First-principles data

[Meep, on r2SCAN] Sc4GeN3 [P63/mmc, no. 194]: polarization extinction ratio (PER) of the wire grid at 365 nm = 16.7 dB, wire-grid transmission for the passed polarisation at 365 nm = 67 %
[Meep, on r2SCAN+U with the gap of HSE06] MoF3 [R-3c, no. 167]: polarization extinction ratio (PER) of the wire grid at 365 nm = 0.0 dB, wire-grid transmission for the passed polarisation at 365 nm = 96 %
[Meep, on r2SCAN] Ti2MoCu [P4/mmm]: polarization extinction ratio (PER) of the wire grid at 365 nm = 35.0 dB, wire-grid transmission for the passed polarisation at 365 nm = 65 %
[Meep, on r2SCAN+rVV10] Ba2BiSb2 [Immm, no. 71]: polarization extinction ratio (PER) of the wire grid at 365 nm = 26.2 dB, wire-grid transmission for the passed polarisation at 365 nm = 65 %
[Meep, on r2SCAN+U with the gap of HSE06] Pb4BiFeTi4O15 [Cmm2, no. 35]: polarization extinction ratio (PER) of the wire grid at 365 nm = 0.6 dB, wire-grid transmission for the passed polarisation at 365 nm = 96 %
[Meep, on PBEsol] body-centered tetragonal In, gap: HSE06, wavelength: 365, period: 100, width: 30, height: 150: polarization extinction ratio (PER) of the wire grid at 365 nm = 25.7 dB, wire-grid transmission for the passed polarisation at 365 nm = 87 %
[Meep, on r2SCAN+rVV10 with the gap of HSE06] ScMgSbTe [P63mc]: polarization extinction ratio (PER) of the wire grid at 365 nm = 42.6 dB, wire-grid transmission for the passed polarisation at 365 nm = 59 %
[Meep, on PBEsol] Tl3O4 [Fd-3m, no. 227], gap: HSE06, wavelength: 365, period: 100, width: 30, height: 150: polarization extinction ratio (PER) of the wire grid at 365 nm = 6.2 dB, wire-grid transmission for the passed polarisation at 365 nm = 81 %
[Meep, on r2SCAN] HfTe5 [Cmcm]: polarization extinction ratio (PER) of the wire grid at 365 nm = 22.6 dB, wire-grid transmission for the passed polarisation at 365 nm = 66 %
[Meep, on r2SCAN] Hf2CuSi2 [C2/m]: polarization extinction ratio (PER) of the wire grid at 365 nm = 33.7 dB, wire-grid transmission for the passed polarisation at 365 nm = 64 %
[Meep, on r2SCAN] ZrTa2N [I4/mmm]: polarization extinction ratio (PER) of the wire grid at 365 nm = 28.5 dB, wire-grid transmission for the passed polarisation at 365 nm = 65 %
[Meep, on r2SCAN+rVV10] Ba10Bi4O3 [I4/mmm, no. 139]: polarization extinction ratio (PER) of the wire grid at 365 nm = 21.5 dB, wire-grid transmission for the passed polarisation at 365 nm = 66 %